DFT results

A surface Hf atom (bonded to 6 O, and to O of the adsorbate; 1.6 Å below the adsorbate-free surface's top heavy atom) beside the adsorbed product of the step O-H* + O-Hf(OH)3* → (O)2Hf(OH)2* + H2O (earlier: HfCl4 binds at O-H and loses Cl as HCl, then H2O replaces the grafted group's Cl with OH, releasing HCl (three times)) on hydroxylated monoclinic HfO2(-111) surface (2.3 terminal OH/nm², 2.3 bridging OH/nm²) (coverage 0.76 × 10¹⁴ cm⁻²) was studied in r2SCAN ΔSCF on r2SCAN+rVV10 geometries (remark: its lab check passed, but had no case like this; the product may have lower forms; less sure for a transition metal in a compound), where its Hf 4f7/2 BE shift from the substrate signal equals 0.30 eV, its initial-state component of the Hf 4f7/2 binding energy shift with respect to the substrate line equals 0.22 eV and its relaxation contribution to the Hf 4f7/2 chemical shift with respect to the substrate peak equals 0.08 eV.